Formula & Space group & System & Theory & Result \\
\hline
NbRu2Al & P4/mmm & -1.5% biaxial strain in the (100) plane & DFT (PBEsol) & N(E) within ~0.2 eV of E_F 0.316 states/eV per atom; average Fermi velocity 4.370 10⁵ m/s; strain-induced change in total energy 9.541 meV/atom; direction-averaged in-plane stress σ_ip (positive for tension) -6.814 GPa \\
rhombohedral Bi₂RuAlO₆ & R3̄ & (0001) plane strained biaxially by +0.5% & r2SCAN meta-GGA & N(E) within ~0.2 eV of E_F 0.418 states/eV per atom; spin polarisation in the vicinity of the Fermi level -99.94 %; maximum local spin moment 0.753 Bohr magnetons; strain-induced change in total energy 0.636 meV/atom; direction-averaged in-plane stress σ_ip (positive for tension) 1.997 GPa \\